Simulation summary

formula	symmetry	system	functional	remark	result
amorphous InGaZnO₄	-	In atom (bonded to 5 O at 2.05 to 2.24 Å), defect-free, quenched sample 1	r²SCAN	such values missed their lab check, which had only other elements; a learned potential made the glass	indium-115 quadrupolar coupling C_Q 251 MHz; asymmetry parameter η of the electric field gradient tensor 0.85
methylated amorphous SiO₂ as a model for SiOCH, with 2.8 Si–CH₃ nm⁻² and 1.4 OH nm⁻²	-	reaction O-H* + HfCp(NMe2)3 → O-Hf(NMe2)3* + CpH (HfCp(NMe2)3 = (cyclopentadienyl)tris(dimethylamido)hafnium), 1.45 nm² cell	HSE06-D3(BJ)//r2SCAN+rVV10	not checked against measurements; one patch of a glass that a learned potential made; the gaseous product is hardly bound there; the slab may have a lower form	ΔE, separated reactants → adsorbed products -0.56 eV
HfO2	Pca21	Pd on Hf's site	r²SCAN	-	shortest Pd–O bond length, q = -3 2.11 Å; Pd displacement from the ideal lattice site, charge state -3 0.45 Å; shortest Pd–O bond length, q = -4 2.06 Å; Pd displacement from the ideal lattice site, charge state -4 1.16 Å
reaction MoCpN(CO)2* → MoCpN(CO)* + CO* on Mo(110)	-	-	optB88-vdW//rev-vdW-DF2	the same calculation in rev-vdW-DF2 missed its lab check	intrinsic activation energy of the surface step, from the adsorbed reactant 1.01 eV
reaction Ru(CH2CHCH2)2(cod)* → Ru(CH2CHCH2)2* + cod* on Ru(0001)	-	cod: 1,5-cyclooctadiene	RPBE//rev-vdW-DF2	it probably has a faster way to split; only an estimate, as no saddle converged; the reactant is unbound in this method, so this means little	intrinsic activation energy of the surface step, from the adsorbed reactant 1.81 eV